DFT results

## GaAs in #216, Ni substituting for Ga at the Ga-core Lomer edge dislocation, Burgers vector 1/2⟨110⟩, line along ⟨110⟩, glide plane (001), core structure: 5/7 ring, one defect per 16.0 Å of line
r2SCAN results
remark: not checked against measurements; includes the potential of a charged line, which depends on the cell; the crystal between the cell's cores is strongly sheared
(+1/0) transition level above the bulk valence band maximum for the defect at the dislocation core: 0.32 eV
(0/-1) transition level above the bulk valence band maximum for the defect at the dislocation core: 0.32 eV